Relaxed structures from a DFT study of interstitial Ta at the Frank partial of vacancy type in Si (Fd-3m)

They can include metastable forms and reference structures, such as a clean host or a free molecule. Learned potentials proposed many of the starting structures, and made any amorphous part.

The defect in the dipole's cell (Si616Ta, net moment 1 μB), relaxed in r2SCAN:
617
Lattice="21.269 -20.057 -2.2998 19.0102 20.057 1.6686 0 0 15.3992" pbc="T T T"
Si 34.013 -6.025 -0.561
Si 33.994 -3.611 -0.561
Si 36.259 -2.78 -0.583
Si 36.417 -0.39 -0.576
Si 31.853 -7.077 -0.54
Si 29.497 -3.221 -0.454
Si 23.028 -11.044 -0.357
Si 29.721 -10.617 -0.441
Si 25.254 -10.19 -0.388
Si 25.272 -7.841 -0.392
Si 20.746 -7.287 -0.357
Si 27.456 -6.87 -0.428
Si 20.732 -4.982 -0.361
Si 27.476 -4.519 -0.403
Si 22.934 -4.22 -0.375
Si 18.594 -1.131 -0.381
Si 18.47 -17.264 -0.302
Si 20.735 -16.519 -0.321
Si 20.757 -14.17 -0.321
Si 23.008 -13.392 -0.348
Si 16.243 -13.252 -0.279
Si 16.232 -10.903 -0.278
Si 18.509 -10.31 -0.318
Si 18.51 -7.997 -0.332
Si 14.022 -6.86 -0.283
Si 14.036 -4.53 -0.324
Si 16.342 -4.162 -0.345
Si 22.748 -1.938 -0.331
Si 24.867 -1.148 -0.291
Si 11.766 -9.682 -0.174
Ta 29.278 -0.596 -0.187
Si 24.977 1.115 -0.227
Si 11.732 -7.301 -0.149
Si 7.355 -6.044 -0.071
Si 27.295 1.351 -0.126
Si 7.388 -3.629 -0.031
Si 9.658 -2.88 -0.039
Si 0.58 0.393 0.042
Si 2.825 -0.383 0.058
Si 7.314 0.436 0.141
Si 9.549 -0.348 0.249
Si 31.02 0.884 0.814
Si 13.177 -1.358 1.274
Si 33.008 -0.352 1.287
Si 39.747 -0.38 1.348
Si 37.524 0.408 1.349
Si 30.73 -6.41 1.414
Si 30.702 -4.014 1.393
Si 32.836 -2.833 1.361
Si 15.454 -1.135 1.423
Si 30.734 3.206 1.41
Si 33.005 3.801 1.41
Si 32.99 6.185 1.439
Si 26.378 -13.274 1.547
Si 26.398 -10.904 1.533
Si 28.58 -9.919 1.494
Si 28.609 -7.543 1.487
Si 24.113 -7.167 1.539
Si 26.285 -3.941 1.529
Si 19.613 -1.916 1.548
Si 15.443 1.129 1.519
Si 28.555 7.434 1.537
Si 21.875 -17.289 1.603
Si 24.131 -16.495 1.587
Si 17.339 -14.104 1.639
Si 24.15 -14.135 1.575
Si 19.613 -13.416 1.609
Si 19.63 -11.079 1.604
Si 21.881 -10.323 1.573
Si 21.889 -7.993 1.566
Si 15.111 -7.728 1.637
Si 17.402 -7.23 1.596
Si 17.42 -4.934 1.58
Si 24.095 -4.842 1.55
Si 19.638 -4.222 1.567
Si 12.962 -3.643 1.599
Si 26.038 -1.652 1.637
Si 21.759 -1.152 1.595
Si 21.777 1.149 1.625
Si 17.552 1.952 1.584
Si 23.98 4.173 1.63
Si 26.283 4.559 1.616
Si 26.286 6.903 1.605
Si 21.796 8.037 1.646
Si 28.52 9.8 1.55
Si 24.085 10.981 1.621
Si 24.093 13.343 1.635
Si 12.846 -10.611 1.734
Si 15.121 -10.069 1.656
Si 23.947 1.893 1.684
Si 17.37 4.231 1.67
Si 12.783 4.417 1.738
Si 19.572 5.006 1.654
Si 19.557 7.313 1.67
Si 14.997 7.81 1.715
Si 15.023 10.171 1.723
Si 21.804 10.357 1.652
Si 17.251 11.046 1.692
Si 17.274 13.399 1.698
Si 19.531 14.187 1.675
Si 19.558 16.538 1.687
Si 21.833 17.29 1.675
Si 8.409 -6.975 1.844
Si 10.655 -6.354 1.801
Si 10.659 -3.939 1.846
Si 12.81 6.793 1.756
Si 10.572 10.581 1.775
Si 3.973 -3.552 1.925
Si 6.243 -2.8 1.912
Si 27.696 0.001 1.883
Si 10.7 3.141 1.936
Si 6.238 3.652 1.945
Si 6.249 6.043 1.918
Si 8.428 7.04 1.883
Si 6.197 -0.389 2.042
Si 3.96 0.404 1.998
Si 4.002 2.796 1.959
Si 10.565 0.679 2.23
Si 29.789 -0.949 2.558
Si 12.608 -0.11 3.142
Si 36.355 -0.388 3.239
Si 34.138 0.435 3.221
Si 31.876 -7.108 3.326
Si 34.029 -6.045 3.279
Si 34.029 -3.639 3.253
Si 29.512 -3.274 3.282
Si 36.272 -2.784 3.256
Si 34.067 2.856 3.317
Si 36.332 3.588 3.296
Si 29.723 -10.622 3.414
Si 27.454 -6.873 3.419
Si 27.466 -4.521 3.437
Si 16.451 -1.896 3.365
Si 14.232 1.585 3.436
Si 29.657 4.058 3.386
Si 29.638 6.459 3.425
Si 31.889 7.064 3.38
Si 18.451 -17.273 3.548
Si 20.723 -16.526 3.53
Si 20.748 -14.177 3.529
Si 23.002 -13.396 3.503
Si 23.024 -11.049 3.494
Si 18.483 -10.34 3.532
Si 25.25 -10.193 3.462
Si 18.493 -8.021 3.519
Si 25.269 -7.844 3.458
Si 20.731 -7.303 3.494
Si 20.716 -4.996 3.493
Si 14.032 -4.535 3.524
Si 16.338 -4.164 3.502
Si 22.916 -4.231 3.482
Si 22.757 -1.949 3.52
Si 18.592 -1.132 3.456
Si 18.579 1.168 3.498
Si 20.731 1.934 3.537
Si 27.366 3.651 3.526
Si 25.189 7.767 3.534
Si 25.177 10.116 3.536
Si 27.442 10.701 3.489
Si 16.192 -13.314 3.569
Si 16.2 -10.951 3.571
Si 14.017 -6.867 3.566
Si 24.874 -1.14 3.579
Si 24.927 1.129 3.639
Si 13.986 3.868 3.636
Si 20.671 4.24 3.569
Si 16.173 4.824 3.606
Si 22.892 4.951 3.555
Si 16.166 7.151 3.629
Si 22.902 7.252 3.562
Si 18.392 7.998 3.601
Si 18.405 10.33 3.611
Si 20.659 11.098 3.583
Si 13.898 13.271 3.65
Si 20.68 13.438 3.594
Si 16.129 14.138 3.629
Si 22.956 14.142 3.569
Si 16.146 16.502 3.63
Si 18.41 17.3 3.618
Si 11.761 -9.696 3.674
Si 11.727 -7.311 3.7
Si 11.675 7.482 3.695
Si 11.708 9.869 3.696
Si 13.88 10.89 3.654
Si 7.353 -6.04 3.783
Si 7.386 -3.627 3.822
Si 9.657 -2.879 3.812
Si 27.225 1.329 3.77
Si 9.569 6.312 3.807
Si 2.834 -0.385 3.922
Si 0.594 0.392 3.913
Si 7.373 2.869 3.873
Si 9.556 3.885 3.856
Si 7.312 0.436 3.994
Si 9.549 -0.347 4.101
Si 30.742 0.283 4.729
Si 13.179 -1.358 5.122
Si 32.973 -0.435 5.074
Si 30.725 -6.361 5.237
Si 30.722 -3.935 5.19
Si 32.897 -2.876 5.181
Si 39.706 -0.381 5.193
Si 37.46 0.398 5.186
Si 30.635 2.876 5.209
Si 32.894 3.662 5.245
Si 28.583 -9.908 5.344
Si 28.614 -7.524 5.333
Si 15.456 -1.135 5.269
Si 32.926 6.085 5.283
Si 24.126 -16.496 5.437
Si 24.148 -14.135 5.424
Si 26.377 -13.271 5.397
Si 26.401 -10.898 5.382
Si 21.875 -10.326 5.422
Si 21.887 -7.994 5.415
Si 17.39 -7.242 5.445
Si 24.113 -7.161 5.388
Si 17.406 -4.945 5.428
Si 24.102 -4.834 5.398
Si 19.622 -4.23 5.417
Si 26.291 -3.907 5.371
Si 12.962 -3.644 5.447
Si 19.594 -1.924 5.387
Si 21.736 -1.157 5.43
Si 15.448 1.13 5.358
Si 17.557 1.953 5.417
Si 26.281 6.888 5.446
Si 28.561 7.378 5.368
Si 28.522 9.763 5.392
Si 21.867 -17.291 5.452
Si 17.32 -14.122 5.487
Si 19.598 -13.426 5.456
Si 19.621 -11.087 5.452
Si 15.106 -10.09 5.503
Si 15.101 -7.745 5.484
Si 26.07 -1.613 5.506
Si 21.727 1.144 5.472
Si 23.879 1.897 5.534
Si 17.37 4.231 5.517
Si 23.968 4.173 5.477
Si 26.275 4.543 5.457
Si 19.572 5.006 5.499
Si 19.556 7.313 5.518
Si 21.796 8.035 5.492
Si 21.803 10.356 5.5
Si 17.252 11.043 5.543
Si 24.083 10.98 5.468
Si 24.092 13.343 5.484
Si 17.276 13.396 5.549
Si 19.533 14.185 5.526
Si 19.558 16.535 5.54
Si 21.833 17.289 5.528
Si 12.833 -10.638 5.578
Si 10.655 -6.357 5.649
Si 12.786 4.413 5.588
Si 12.813 6.788 5.605
Si 14.998 7.808 5.565
Si 15.024 10.17 5.572
Si 10.581 10.559 5.641
Si 8.41 -6.985 5.688
Si 10.659 -3.941 5.694
Si 8.429 7.036 5.737
Si 3.971 -3.554 5.778
Si 6.241 -2.799 5.764
Si 27.706 0.076 5.776
Si 4.003 2.795 5.812
Si 10.703 3.14 5.786
Si 6.239 3.651 5.798
Si 6.25 6.041 5.77
Si 6.198 -0.389 5.899
Si 3.962 0.403 5.859
Si 10.572 0.679 6.081
Si 29.743 -0.708 6.697
Si 12.619 -0.107 6.992
Si 31.871 -7.101 7.147
Si 34.029 -6.052 7.132
Si 34.029 -3.653 7.117
Si 29.582 -3.178 7.098
Si 36.264 -2.787 7.107
Si 36.288 -0.39 7.089
Si 34.041 0.406 7.061
Si 36.299 3.571 7.142
Si 16.448 -1.899 7.212
Si 34.026 2.823 7.16
Si 29.635 3.947 7.197
Si 31.868 7.029 7.22
Si 23.003 -13.391 7.35
Si 23.03 -11.04 7.34
Si 29.724 -10.626 7.258
Si 25.259 -10.175 7.309
Si 25.285 -7.818 7.304
Si 20.725 -7.308 7.342
Si 27.478 -6.822 7.264
Si 20.706 -5.002 7.339
Si 27.497 -4.445 7.272
Si 22.903 -4.235 7.323
Si 18.587 -1.134 7.303
Si 18.55 1.166 7.346
Si 14.248 1.587 7.286
Si 29.63 6.384 7.255
Si 27.445 10.687 7.328
Si 18.435 -17.272 7.395
Si 20.713 -16.526 7.376
Si 20.746 -14.175 7.375
Si 16.185 -13.318 7.419
Si 16.195 -10.956 7.42
Si 18.478 -10.344 7.38
Si 18.487 -8.026 7.367
Si 14.015 -6.87 7.413
Si 14.03 -4.537 7.373
Si 16.335 -4.166 7.352
Si 22.716 -1.956 7.358
Si 24.82 -1.141 7.394
Si 20.692 1.935 7.384
Si 27.329 3.655 7.393
Si 20.666 4.241 7.418
Si 22.886 4.955 7.403
Si 22.899 7.255 7.411
Si 25.187 7.768 7.375
Si 25.177 10.115 7.38
Si 20.658 11.096 7.434
Si 20.678 13.436 7.447
Si 22.955 14.139 7.42
Si 11.76 -9.701 7.518
Si 11.726 -7.315 7.546
Si 24.821 1.126 7.491
Si 13.988 3.868 7.488
Si 16.175 4.824 7.457
Si 16.167 7.152 7.482
Si 11.683 7.467 7.549
Si 18.394 7.996 7.452
Si 18.404 10.329 7.464
Si 13.884 10.886 7.506
Si 13.904 13.267 7.501
Si 16.131 14.139 7.479
Si 16.146 16.503 7.48
Si 18.406 17.299 7.47
Si 7.354 -6.043 7.627
Si 27.094 1.356 7.614
Si 11.721 9.848 7.55
Si 7.388 -3.629 7.669
Si 9.659 -2.88 7.661
Si 7.376 2.867 7.724
Si 9.56 3.881 7.707
Si 9.573 6.305 7.658
Si 2.811 -0.385 7.77
Si 0.559 0.389 7.761
Si 7.32 0.435 7.844
Si 9.555 -0.348 7.95
Si 30.697 0.328 8.783
Si 30.742 -3.967 9.013
Si 32.893 -2.875 9.049
Si 13.184 -1.357 8.973
Si 32.931 -0.43 8.979
Si 39.668 -0.378 9.046
Si 37.403 0.398 9.044
Si 30.735 -6.38 9.067
Si 15.462 -1.135 9.121
Si 30.612 2.892 9.111
Si 32.879 3.663 9.096
Si 32.918 6.084 9.13
Si 26.378 -13.27 9.243
Si 26.401 -10.897 9.227
Si 28.584 -9.909 9.185
Si 28.616 -7.526 9.173
Si 24.114 -7.158 9.232
Si 24.097 -4.832 9.235
Si 26.28 -3.895 9.206
Si 19.587 -1.923 9.239
Si 15.453 1.129 9.217
Si 28.563 7.362 9.199
Si 28.524 9.751 9.229
Si 21.868 -17.289 9.295
Si 24.127 -16.494 9.282
Si 17.328 -14.107 9.336
Si 24.149 -14.133 9.27
Si 19.605 -13.418 9.303
Si 19.627 -11.08 9.299
Si 21.879 -10.322 9.268
Si 21.889 -7.991 9.261
Si 15.104 -7.737 9.332
Si 17.394 -7.237 9.294
Si 17.41 -4.941 9.278
Si 19.626 -4.228 9.268
Si 12.964 -3.643 9.296
Si 25.974 -1.613 9.333
Si 21.725 -1.155 9.28
Si 21.67 1.145 9.325
Si 17.563 1.951 9.282
Si 23.957 4.183 9.331
Si 26.261 4.575 9.309
Si 26.273 6.908 9.297
Si 21.798 8.033 9.345
Si 24.085 10.976 9.317
Si 24.093 13.339 9.334
Si 12.838 -10.624 9.426
Si 15.113 -10.079 9.351
Si 23.803 1.912 9.377
Si 17.372 4.229 9.369
Si 12.788 4.412 9.442
Si 19.573 5.003 9.353
Si 19.558 7.31 9.37
Si 14.998 7.811 9.419
Si 15.022 10.175 9.43
Si 21.804 10.353 9.351
Si 17.251 11.046 9.397
Si 17.271 13.4 9.404
Si 19.528 14.186 9.379
Si 19.55 16.537 9.394
Si 21.827 17.288 9.38
Si 8.411 -6.981 9.532
Si 10.657 -6.356 9.496
Si 10.661 -3.94 9.543
Si 12.815 6.787 9.463
Si 10.578 10.561 9.473
Si 3.972 -3.555 9.625
Si 6.243 -2.801 9.611
Si 27.578 0.082 9.578
Si 10.705 3.138 9.638
Si 6.239 3.65 9.645
Si 6.25 6.04 9.618
Si 8.43 7.034 9.583
Si 6.199 -0.391 9.742
Si 3.962 0.402 9.697
Si 4.003 2.794 9.659
Si 10.574 0.677 9.932
Si 29.516 -0.933 10.452
Si 12.618 -0.111 10.844
Si 29.53 -3.323 10.911
Si 31.85 -7.063 11.022
Si 34.009 -6.022 11.003
Si 33.99 -3.61 11.016
Si 36.239 -2.773 10.975
Si 36.242 -0.376 10.975
Si 33.978 0.45 10.971
Si 34.024 2.868 11.019
Si 36.305 3.584 10.995
Si 29.72 -10.614 11.108
Si 25.273 -7.836 11.15
Si 27.461 -6.867 11.109
Si 27.455 -4.513 11.102
Si 16.453 -1.895 11.068
Si 14.245 1.583 11.14
Si 29.634 3.997 11.076
Si 29.631 6.419 11.107
Si 31.878 7.048 11.07
Si 18.453 -17.264 11.241
Si 20.725 -16.521 11.222
Si 20.752 -14.171 11.223
Si 23.006 -13.392 11.198
Si 23.028 -11.043 11.189
Si 18.504 -10.314 11.23
Si 25.255 -10.187 11.157
Si 18.504 -8.003 11.216
Si 20.739 -7.294 11.191
Si 20.722 -4.992 11.189
Si 14.034 -4.531 11.222
Si 16.34 -4.162 11.203
Si 22.92 -4.231 11.176
Si 22.696 -1.957 11.215
Si 18.594 -1.131 11.162
Si 18.562 1.168 11.217
Si 27.324 3.713 11.245
Si 25.188 7.771 11.235
Si 25.178 10.118 11.234
Si 27.445 10.692 11.165
Si 16.238 -13.254 11.272
Si 16.228 -10.907 11.27
Si 14.02 -6.863 11.263
Si 24.79 -1.134 11.253
Si 24.76 1.137 11.316
Si 20.709 1.934 11.269
Si 13.99 3.864 11.34
Si 20.667 4.24 11.274
Si 16.176 4.822 11.308
Si 22.887 4.954 11.265
Si 16.168 7.15 11.332
Si 22.901 7.255 11.267
Si 18.395 7.995 11.303
Si 18.405 10.329 11.313
Si 20.66 11.096 11.284
Si 20.679 13.436 11.295
Si 16.12 14.145 11.335
Si 22.956 14.138 11.268
Si 16.126 16.512 11.343
Si 18.392 17.301 11.324
Si 11.766 -9.688 11.368
Si 11.731 -7.305 11.397
Si 27.014 1.433 11.389
Si 11.676 7.483 11.398
Si 11.708 9.871 11.401
Si 13.877 10.898 11.364
Si 13.889 13.282 11.369
Si 7.356 -6.045 11.476
Si 7.389 -3.63 11.517
Si 9.659 -2.881 11.51
Si 9.571 6.31 11.508
Si 2.82 -0.385 11.607
Si 0.573 0.391 11.59
Si 7.375 2.868 11.572
Si 9.558 3.883 11.556
Si 7.317 0.435 11.691
Si 9.552 -0.349 11.798
Si 13.184 -1.358 12.825
Si 29.732 -0.61 12.752
Si 30.702 -6.325 12.944
Si 32.812 -2.796 12.943
Si 39.707 -0.377 12.874
Si 37.464 0.407 12.87
Si 28.581 -9.905 13.038
Si 28.609 -7.522 13.032
Si 30.636 -3.882 12.962
Si 15.461 -1.136 12.975
Si 32.957 -0.312 12.992
Si 32.983 3.805 12.97
Si 32.985 6.185 12.988
Si 28.559 7.41 13.043
Si 21.872 -17.287 13.145
Si 24.129 -16.494 13.132
Si 24.15 -14.133 13.121
Si 26.378 -13.27 13.094
Si 26.4 -10.897 13.079
Si 21.889 -10.315 13.12
Si 21.897 -7.985 13.112
Si 17.406 -7.224 13.145
Si 24.122 -7.157 13.085
Si 17.42 -4.93 13.129
Si 24.119 -4.83 13.09
Si 19.637 -4.219 13.117
Si 26.319 -3.917 13.07
Si 12.964 -3.644 13.147
Si 19.596 -1.915 13.1
Si 21.737 -1.15 13.147
Si 15.448 1.128 13.072
Si 17.556 1.951 13.139
Si 30.702 3.239 13.069
Si 28.522 9.784 13.074
Si 17.353 -14.085 13.188
Si 19.624 -13.405 13.156
Si 19.638 -11.068 13.15
Si 15.132 -10.052 13.203
Si 15.116 -7.716 13.184
Si 26 -1.635 13.159
Si 21.729 1.151 13.205
Si 17.371 4.229 13.221
Si 23.969 4.18 13.191
Si 26.272 4.577 13.183
Si 19.573 5.004 13.206
Si 26.281 6.915 13.16
Si 19.558 7.311 13.222
Si 21.798 8.035 13.198
Si 21.805 10.355 13.202
Si 17.25 11.046 13.244
Si 24.085 10.979 13.169
Si 24.094 13.342 13.184
Si 19.529 14.186 13.226
Si 19.552 16.537 13.24
Si 21.829 17.288 13.226
Si 12.857 -10.587 13.281
Si 10.657 -6.354 13.348
Si 27.562 0.118 13.258
Si 23.882 1.906 13.278
Si 12.786 4.414 13.288
Si 12.812 6.79 13.307
Si 14.997 7.811 13.266
Si 15.022 10.173 13.277
Si 10.567 10.588 13.331
Si 17.271 13.4 13.251
Si 8.412 -6.98 13.386
Si 10.661 -3.939 13.394
Si 8.428 7.042 13.432
Si 3.973 -3.553 13.473
Si 6.243 -2.801 13.46
Si 3.961 0.404 13.543
Si 4.002 2.796 13.506
Si 10.703 3.139 13.486
Si 6.238 3.653 13.493
Si 6.249 6.044 13.466
Si 6.198 -0.39 13.589
Si 10.568 0.678 13.779
Si 31.066 1.002 13.767
Si 12.611 -0.111 14.692
Si 34.233 0.451 14.833
Si 36.348 3.607 14.847
Si 16.454 -1.895 14.922
Si 34.089 2.882 14.873
Si 31.903 7.098 14.929
Si 14.236 1.585 14.99
Si 29.654 4.223 14.967
Si 29.628 6.572 14.984
Si 27.446 10.695 15.025
Si 18.565 1.168 15.067
Si 20.713 1.934 15.119
Si 27.386 3.692 15.092
Si 20.67 4.24 15.125
Si 22.89 4.956 15.115
Si 22.902 7.256 15.118
Si 25.189 7.776 15.09
Si 25.178 10.122 15.087
Si 20.659 11.097 15.133
Si 20.679 13.437 15.143
Si 22.957 14.14 15.118
Si 13.986 3.868 15.188
Si 16.174 4.823 15.157
Si 16.167 7.15 15.181
Si 11.675 7.482 15.243
Si 18.393 7.997 15.152
Si 11.708 9.869 15.245
Si 18.405 10.33 15.161
Si 13.877 10.895 15.209
Si 13.892 13.278 15.213
Si 16.123 14.144 15.18
Si 16.135 16.51 15.186
Si 18.4 17.302 15.169
Si 7.373 2.869 15.421
Si 9.556 3.885 15.404
Si 9.569 6.312 15.355
